DFT results

At the a collision-limit estimate on ωB97M-V//PBE0-D3(BJ) level, the gas-phase reaction Ga(allyl)3 → Ga(allyl)2 + allyl (remark: not checked against measurements) shows a log10 of an upper bound on the high-pressure rate constant in s⁻¹ (200 °C) of -7.3, a log10 of an upper bound on the high-pressure rate constant in s⁻¹ (300 °C) of -2.7 and a log10 of an upper bound on the high-pressure rate constant in s⁻¹ (400 °C) of 0.6.
According to a collision-limit estimate on PBE0-D3(BJ), the gas-phase reaction WI → W + I (remark: not checked against measurements; a ground state's spin is unsure) has a log10 of an upper bound on the high-pressure rate constant in s⁻¹ (200 °C) of -16.2, a log10 of an upper bound on the high-pressure rate constant in s⁻¹ (300 °C) of -11.0 and a log10 of an upper bound on the high-pressure rate constant in s⁻¹ (400 °C) of -7.2.
According to a collision-limit estimate on PBE0-D3(BJ), the gas-phase reaction ZnMeCl → ZnMe + Cl (remark: not checked against measurements) has a log10 of an upper bound on the high-pressure rate constant in s⁻¹ (200 °C) of -33.0, a log10 of an upper bound on the high-pressure rate constant in s⁻¹ (300 °C) of -24.3 and a log10 of an upper bound on the high-pressure rate constant in s⁻¹ (400 °C) of -18.2.
According to a collision-limit estimate on CCSD(T)//PBE0-D3(BJ), the gas-phase reaction Zr(NCO)(NMe2)3 → Zr(NMe2)3 + NCO (remark: not checked against measurements) has a log10 of an upper bound on the high-pressure rate constant in s⁻¹ (200 °C) of -39.5, a log10 of an upper bound on the high-pressure rate constant in s⁻¹ (300 °C) of -29.4 and a log10 of an upper bound on the high-pressure rate constant in s⁻¹ (400 °C) of -22.2.
At the a collision-limit estimate on ωB97M-V//PBE0-D3(BJ) level, the gas-phase reaction BiCl2(hmds) → BiCl2 + hmds (hmds: bis(trimethylsilyl)amido) (remark: not checked against measurements) shows a log10 of an upper bound on the high-pressure rate constant in s⁻¹ (200 °C) of -7.8, a log10 of an upper bound on the high-pressure rate constant in s⁻¹ (300 °C) of -2.8 and a log10 of an upper bound on the high-pressure rate constant in s⁻¹ (400 °C) of 0.7.
According to a collision-limit estimate on ωB97M(2)//PBE0-D3(BJ), the gas-phase reaction [SiH2]2 → 2 SiH2 (remark: not checked against measurements) has a log10 of an upper bound on the high-pressure rate constant in s⁻¹ (200 °C) of -9.7, a log10 of an upper bound on the high-pressure rate constant in s⁻¹ (300 °C) of -5.1 and a log10 of an upper bound on the high-pressure rate constant in s⁻¹ (400 °C) of -1.9.
At the a collision-limit estimate on CCSD(T)//PBE0-D3(BJ) level, the gas-phase reaction WOCl4(PMe3) → WOCl4 + PMe3 (remark: not checked against measurements) shows a log10 of an upper bound on the high-pressure rate constant in s⁻¹ (200 °C) of 6.7, a log10 of an upper bound on the high-pressure rate constant in s⁻¹ (300 °C) of 8.7 and a log10 of an upper bound on the high-pressure rate constant in s⁻¹ (400 °C) of 10.1.
According to a collision-limit estimate on r2SCAN-D4//PBE0-D3(BJ), the gas-phase reaction FeBr2 → FeBr + Br (remark: not checked against measurements; a ground state's spin is unsure) has a log10 of an upper bound on the high-pressure rate constant in s⁻¹ (200 °C) of -28.8, a log10 of an upper bound on the high-pressure rate constant in s⁻¹ (300 °C) of -20.9 and a log10 of an upper bound on the high-pressure rate constant in s⁻¹ (400 °C) of -15.3.
According to a collision-limit estimate on PBE0-D3(BJ), the gas-phase reaction SnH3(NEt2) → SnH3 + NEt2 (remark: not checked against measurements) has a log10 of an upper bound on the high-pressure rate constant in s⁻¹ (200 °C) of -7.2, a log10 of an upper bound on the high-pressure rate constant in s⁻¹ (300 °C) of -2.8 and a log10 of an upper bound on the high-pressure rate constant in s⁻¹ (400 °C) of 0.4.
At the a collision-limit estimate on CCSD(T)//PBE0-D3(BJ) level, the gas-phase reaction Ir(EtCp)(chd) → Ir(chd) + EtCp (chd: 1,3-cyclohexadiene) (remark: not checked against measurements) shows a log10 of an upper bound on the high-pressure rate constant in s⁻¹ (200 °C) of -36.9, a log10 of an upper bound on the high-pressure rate constant in s⁻¹ (300 °C) of -26.8 and a log10 of an upper bound on the high-pressure rate constant in s⁻¹ (400 °C) of -19.6.
According to a collision-limit estimate on CCSD(T)//PBE0-D3(BJ), the gas-phase reaction Rh(C5Me5)(chd) → Rh(C5Me5) + chd (chd: 1,3-cyclohexadiene) (remark: not checked against measurements) has a log10 of an upper bound on the high-pressure rate constant in s⁻¹ (200 °C) of -21.0, a log10 of an upper bound on the high-pressure rate constant in s⁻¹ (300 °C) of -13.8 and a log10 of an upper bound on the high-pressure rate constant in s⁻¹ (400 °C) of -8.7.
At the a collision-limit estimate on r2SCAN-D4//PBE0-D3(BJ) level, the gas-phase reaction GeH3(NEtMe) → GeH3 + NEtMe (remark: not checked against measurements) shows a log10 of an upper bound on the high-pressure rate constant in s⁻¹ (200 °C) of -10.2, a log10 of an upper bound on the high-pressure rate constant in s⁻¹ (300 °C) of -5.2 and a log10 of an upper bound on the high-pressure rate constant in s⁻¹ (400 °C) of -1.7.
According to a collision-limit estimate on ωB97M-V//PBE0-D3(BJ), the gas-phase reaction TiF4(NH3) → TiF4 + NH3 (remark: not checked against measurements) has a log10 of an upper bound on the high-pressure rate constant in s⁻¹ (200 °C) of 8.7, a log10 of an upper bound on the high-pressure rate constant in s⁻¹ (300 °C) of 10.1 and a log10 of an upper bound on the high-pressure rate constant in s⁻¹ (400 °C) of 11.1.
At the a collision-limit estimate on r2SCAN-D4//PBE0-D3(BJ) level, the gas-phase reaction InCl(NH2)2 → In(NH2)2 + Cl (remark: not checked against measurements) shows a log10 of an upper bound on the high-pressure rate constant in s⁻¹ (200 °C) of -25.8, a log10 of an upper bound on the high-pressure rate constant in s⁻¹ (300 °C) of -18.4 and a log10 of an upper bound on the high-pressure rate constant in s⁻¹ (400 °C) of -13.2.
According to a collision-limit estimate on PBE0-D3(BJ), the gas-phase reaction GaMe2(NHtBu) → GaMe2 + NHtBu (remark: not checked against measurements) has a log10 of an upper bound on the high-pressure rate constant in s⁻¹ (200 °C) of -18.3, a log10 of an upper bound on the high-pressure rate constant in s⁻¹ (300 °C) of -11.7 and a log10 of an upper bound on the high-pressure rate constant in s⁻¹ (400 °C) of -7.0.
At the a collision-limit estimate on r2SCAN-D4//PBE0-D3(BJ) level, the gas-phase reaction ZrCl(NMe2)3 → Zr(NMe2)3 + Cl (remark: not checked against measurements) shows a log10 of an upper bound on the high-pressure rate constant in s⁻¹ (200 °C) of -40.9, a log10 of an upper bound on the high-pressure rate constant in s⁻¹ (300 °C) of -30.8 and a log10 of an upper bound on the high-pressure rate constant in s⁻¹ (400 °C) of -23.7.
According to a collision-limit estimate on PBE0-D3(BJ), the gas-phase reaction SnMe3(SiCl3) → SnMe3 + SiCl3 (remark: not checked against measurements) has a log10 of an upper bound on the high-pressure rate constant in s⁻¹ (200 °C) of -12.2, a log10 of an upper bound on the high-pressure rate constant in s⁻¹ (300 °C) of -6.7 and a log10 of an upper bound on the high-pressure rate constant in s⁻¹ (400 °C) of -2.8.
According to a collision-limit estimate on ωB97M(2)//PBE0-D3(BJ), the gas-phase reaction SnBr2 → SnBr + Br (remark: not checked against measurements; spin-orbit coupling is treated only roughly) has a log10 of an upper bound on the high-pressure rate constant in s⁻¹ (200 °C) of -19.9, a log10 of an upper bound on the high-pressure rate constant in s⁻¹ (300 °C) of -13.7 and a log10 of an upper bound on the high-pressure rate constant in s⁻¹ (400 °C) of -9.3.
According to a collision-limit estimate on ωB97M-V//PBE0-D3(BJ), the gas-phase reaction Si(SiMe3)(OMe)3 → Si(OMe)3 + SiMe3 (remark: not checked against measurements) has a log10 of an upper bound on the high-pressure rate constant in s⁻¹ (200 °C) of -19.5, a log10 of an upper bound on the high-pressure rate constant in s⁻¹ (300 °C) of -12.7 and a log10 of an upper bound on the high-pressure rate constant in s⁻¹ (400 °C) of -7.9.
According to a collision-limit estimate on PBE0-D3(BJ), the gas-phase reaction AuF → Au + F (remark: not checked against measurements) has a log10 of an upper bound on the high-pressure rate constant in s⁻¹ (200 °C) of -16.1, a log10 of an upper bound on the high-pressure rate constant in s⁻¹ (300 °C) of -10.7 and a log10 of an upper bound on the high-pressure rate constant in s⁻¹ (400 °C) of -6.8.
According to a collision-limit estimate on ωB97M-V//PBE0-D3(BJ), the gas-phase reaction SnF3Cl → SnF2Cl + F (remark: not checked against measurements) has a log10 of an upper bound on the high-pressure rate constant in s⁻¹ (200 °C) of -31.6, a log10 of an upper bound on the high-pressure rate constant in s⁻¹ (300 °C) of -23.0 and a log10 of an upper bound on the high-pressure rate constant in s⁻¹ (400 °C) of -16.9.
According to a collision-limit estimate on PBE0-D3(BJ), the gas-phase reaction GaF2 → GaF + F (remark: not checked against measurements) has a log10 of an upper bound on the high-pressure rate constant in s⁻¹ (200 °C) of -15.5, a log10 of an upper bound on the high-pressure rate constant in s⁻¹ (300 °C) of -10.1 and a log10 of an upper bound on the high-pressure rate constant in s⁻¹ (400 °C) of -6.3.
At the a collision-limit estimate on r2SCAN-D4//PBE0-D3(BJ) level, the gas-phase reaction AsH2(NHtBu) → AsH2 + NHtBu (remark: not checked against measurements) shows a log10 of an upper bound on the high-pressure rate constant in s⁻¹ (200 °C) of -5.9, a log10 of an upper bound on the high-pressure rate constant in s⁻¹ (300 °C) of -1.6 and a log10 of an upper bound on the high-pressure rate constant in s⁻¹ (400 °C) of 1.5.
According to a collision-limit estimate on ωB97M(2)//PBE0-D3(BJ), the gas-phase reaction [Mg(iPr)2]2 → 2 Mg(iPr)2 (remark: not checked against measurements) has a log10 of an upper bound on the high-pressure rate constant in s⁻¹ (200 °C) of 8.2, a log10 of an upper bound on the high-pressure rate constant in s⁻¹ (300 °C) of 10.2 and a log10 of an upper bound on the high-pressure rate constant in s⁻¹ (400 °C) of 11.6.